Simulation summary

At the SevenNet-0 (machine-learned potential) level, In₃Ga₂P₄As (Imm2) (-1.5% (001) biaxial strain) shows a lowest optical phonon at the zone centre (negative if imaginary) of 45.88 cm⁻¹.